Computed values

| Formula | Space group | Case | Functional | Remark | Result |
|---|---|---|---|---|---|
| a-Ga-Zn-O (cation ratio Ga:Zn = 1:1) | - | O atom (neighbours Ga at 1.79 Å (which has 4 O), Ga at 1.84 Å (4 O), Zn at 2.00 Å (5 O); 3.18 Å from the defect) at an O vacancy holding one H (charge +1; as H on metal; the missing O was bonded to 2 Ga and 1 Zn; nearest metals Ga at 1.8 Å, Zn at 2.1 Å, Ga at 2.8 Å, Zn at 2.9 Å and Ga at 3.2 Å) | HSE06 on r2SCAN geometries | such values missed their lab check; a learned potential made the glass | quadrupole coupling C_Q of ¹⁷O 5.67 MHz; field-gradient asymmetry η 0.60 |
| wurtzite aluminium nitride | - | (Ga_{Al} + Li_{Al}) complex, charge 0, spin 1, about Cs symmetry, nucleus: Al with 4 N at 1.86 to 1.89 Å, 1.89 Å from the atom with the most spin, mean of 2 alike | PBEsol on HSE06 geometries | - | net spin on the atom (in its Voronoi cell) 0.001 electrons |
| OH⁻ attack on the Si-O bond of Si(OH)3-OH in water | - | no added explicit water, 1 mol L⁻¹ etchant, associative reaction path | ωB97M-V/SMD//B3LYP-D4 | this method missed its lab check; with so few waters the barrier may be far off | Gibbs energy barrier at 25 °C (largest rise from the reactants or any minimum reached first) 54.9 kJ/mol; log10 of the Eyring rate per bond in s⁻¹ (25 °C, 1 mol/L of etchant) 3.2 |
| individual gold atom adsorbed on the (0001) surface of titanium under an equibiaxial compressive strain of 3% | - | - | GGA-PBEsol | the program warned about an electronic state; the clean slab's structure differs between functionals | distance to the nearest Ti atom (at the easiest hop's saddle) 2.58 Å; height above the clean surface's outermost atom (at the easiest hop's saddle) 1.59 Å; magnitude of its Hirshfeld spin moment (at the easiest hop's saddle) 0.00 μB |
| wurtzite gallium mononitride | - | (Al_{Ga} + Sn_{Ga}) complex, charge +1, atom: Al with 4 N at 1.87 to 1.91 Å, part of the defect | r²SCAN | - | Bader charge of Al (ground state) 2.41 e |
| orthorhombic iridium monosilicide | Pnma, #62 | S interstitial migration, kick-out path with S replacing Si, parallel to [010], the direction of lowest diffusivity | r2SCAN+rVV10 + harmonic transition-state theory on rescaled r2SCAN geometries and vibrations | not checked against measurements; one saddle of the network is mostly a move of host atoms, with an assumed prefactor; most of the impurity would be trapped at vacancies, so a measured diffusivity would be lower | log10 of the diffusivity in m²/s (100 °C) -31.2; log10 of the diffusivity in m²/s (400 °C) -20.2; log10 of the diffusivity in m²/s (800 °C) -15.1; activation energy of diffusion (Arrhenius slope at 400 °C) 1.83 eV; log10 of the diffusion prefactor D0 in m²/s (400 °C) -6.5 |
| subsurface interstitial N under the Si/Ti-terminated TiSi(210) surface | - | axes b < c < a, the most weakly bound atom of an adsorbed layer of 10.3 N atoms/nm² (10 per cell), with the others left on the surface, most stable site up to 2.15 Å deep | r2SCAN+rVV10 on rescaled rev-vdW-DF2 geometries | the same calculation in rev-vdW-DF2 missed its lab check on pure metals; the layer reconstructs the surface, and other reconstructions may be lower; reference state: metastable, as a structure with one of the layer's atoms under the surface lies lower | energy relative to N on the surface -0.04 eV |
| (Ga, Gd)-codoped w-AlN with Ga on 4.17% and Gd on 4.17% of cation sites | - | unstressed, disorder represented by a single Al44Ga2Gd2N48 quasirandom cell | HSE | this method missed its lab check; 4f levels left out | computed band gap (counting any defect levels) 5.15 eV |
| a-InGaZnO (In:Ga:Zn = 2:1:1) | - | Ga atom (bonded to 5 O; 2.70 Å from the defect) at interstitial H (charge -1; as H on metal; nearest metals In at 1.8 Å, Ga at 1.9 Å, Ga at 2.7 Å, Ga at 3.2 Å and In at 3.2 Å) | HSE06 on r2SCAN geometries | such values missed their lab check; a learned potential made the glass; the structure isn't a minimum in HSE06; usually not the lowest form at this charge; includes a lasting rearrangement of the glass | quadrupole coupling C_Q of ⁷¹Ga 21.3 MHz |
| reconstructed hydroxylated tetragonal SrTiO3(001), SrO-terminated, with OH bridging two Sr and lattice OH, after replacing 1.7 OH per nm² by F | - | 1.21 nm² supercell | RPBE//r2SCAN+rVV10 | - | shift of the vacuum level from the unmodified surface (against the potential deep in the slab) 0.54 eV |
| pristine rhodium (111) substrate | - | C atom (in C5H5; bonded to H and 2 C, and to Rh of the surface; one of 5 alike) of reacted RuCp2 (split into C5H5Ru (on Rh) and C5H5 (on Rh)), adsorbate coverage of 1.01 per nm² | r2SCAN ΔSCF on r2SCAN+rVV10 geometries | its lab check passed, but had no case like this; other products may be lower | core-level C 1s binding energy (from the Fermi level, calibrated to one measured line) 284.18 eV |
| α-cristobalite SiO2(101) surface with 4.9 single silanol groups per nm² | - | band of the wag of CH2 bonded to C and N (2 modes per cell) at the reacting site after the step O-H* + SiMe3(NC4H8) → O-SiMe2(NC4H8)* + CH4, 1.6 nm² surface cell | r2SCAN+rVV10 | such values missed their lab check in r2SCAN+rVV10; the product may have lower forms | harmonic wavenumber of the band's lowest mode 1345 cm-1; harmonic wavenumber of the band's highest mode 1373 cm-1 |
| rearranged form of fluorinated wurtzite ZnO(10-10), with F | - | recoil ejection of O from the surface, kick 25° from the outward normal at a random open azimuth to the O atom with 3 O-Zn bonds to the surface, 1.73 Å below the highest atom, 1.34 nm² cell at 0 K | r2SCAN molecular dynamics | not checked against measurements | threshold recoil energy 7.47 eV; ratio of the threshold recoil energy to the frozen-atom removal energy 1.12 |
| cubic molybdenum | Im-3m, #229 | interstitial C paired with Ta substituting for Mo, 108-site supercell, pair separation 2.22 Å, 4 common host neighbors, C coordinated by 5 Mo | PBEsol on rescaled r2SCAN geometries | not checked against measurements | binding energy (positive if they attract) 0.141 eV |
| the transition state of the gas-phase protolysis Ru(C2H5)Cp(CO)2 + CH3SH → Ru(C2H5)(CH3S)(CO)2 + CpH | - | singlet path | ωB97X-D3(BJ) | - | Ru-C distance (breaking bond) 2.43 Å; Ru-C Mayer bond order (breaking bond) 0.62; H-S distance (breaking bond) 1.62 Å; H-S Mayer bond order (breaking bond) 0.48; Ru-S distance (forming bond) 2.38 Å; Ru-S Mayer bond order (forming bond) 0.71 |
| niobium interstitial in amorphous Cu50Ta50 | - | relaxation started from the biggest holes in the network, averaged over sites | RPBE on r2SCAN geometries | not checked against measurements; a learned potential made the glass | solution energy (against bulk Nb) 0.63 eV |